formula, symmetry, case, functional, remark, result
Er₂Ni₂₁B₆, Fm3̄m, -, GGA-PBE, -, heat of formation -0.4 eV/atom
Ta3NbC4, Pmm2, -, WC, -, density of states within about 0.2 eV of the Fermi energy 0.844 states/eV per atom
Ti₂CdPb, Imma, -, GGA-PBE, -, average volume per atom 20 Å³ per atom
SnGeSeTe, -, "ultrathin sheet, +0.8% uniaxial strain in its plane, at right angles to a shortest lattice vector", LDA, -, "energy difference ΔE with respect to the unstrained lattice 0.129 meV/atom; σ2D (uniaxial, tensile positive) 0.155 N/m"
Zn₇SnS₄Se₄, Cmmm, -, MACE-MPA-0 (machine-learned potential), -, heat of formation -0.4 eV/atom
PdCoNi2, P-6m2, -, LDA, -, density of states within about 0.2 eV of the Fermi energy 1.232 states/eV per atom; mean carrier speed at the Fermi energy 2.782 10⁵ m/s; spin polarisation in the vicinity of the Fermi level -70.40 %; highest spin magnetic moment among all atomic sites 1.815 μ_B
HfNbTi₂O₈, Cmm2, at 10 GPa, GGA-PBEsol, -, lattice parameter along the a axis 6.519 Å; unit-cell parameter b 6.583 Å; lattice parameter c 6.022 Å; density 6.363 g/cm^3; mean nearest-neighbor separation 1.958 Å; smallest first-neighbour distance of oxygen 1.920 Å
LiVO2, R-3m, -3% uniaxial strain along [0001], PET-OMAD-S (machine-learned potential), -, average volume per atom 8 Å³ per atom
BaPbZr₂O₆, I4mm, +1.6% biaxial strain in the (001) plane, GGA-PBEsol, -, strain perpendicular to the (001) plane -1.039 %
PbHfSi₃O₉, P6̄c2, -, GGA-PBEsol, -, average volume per atom 14 Å³ per atom
Pb₂Sn₃C₅, C2, -, GGA-PBE, -, density 7.903 g/cm^3; mean nearest-neighbor separation 2.223 Å; lattice parameter along the a axis 11.59 Å; unit-cell parameter b 5.189 Å; lattice parameter c 8.199 Å; β (conventional cell) 134.9 deg
WS₂, -, "ultrathin sheet, -1.5% uniaxial strain in its plane, at right angles to a shortest lattice vector", GGA-PBEsol, -, calculated Eg 0.0 eV
Ge₃Si, C2/m, -, rev-vdW-DF2, -, average volume per atom 23 Å³ per atom
Co₃Cu₃Sn₂, R3̄m, -, GGA-PBE, -, heat of formation 0.1 eV/atom
In₆Se₅S, -, ultrathin sheet, GGA-PBE, doubtful, ionization potential 6.1 eV
TiSi₃O₈, R3̄m, R-3m order with 38% unlike pairs, GGA-PBEsol, -, heat of formation -2.9 eV/atom